DFT results

Q: What does PET-MAD-S 1.6 (machine-learned potential) give for NaLi3Ga4S8 [P-4]?
A: The shear modulus (VRH average) is 19.14 GPa, the polycrystalline Young's modulus (Hill) is 50.26 GPa, the maximum phonon frequency at Γ (simulation cell) is 376.6 1/cm, the Hill-averaged Poisson ratio is 0.313, the longitudinal wave speed c_L in a polycrystal is 4.948 km/s and the polycrystalline transverse sound velocity is 2.582 km/s.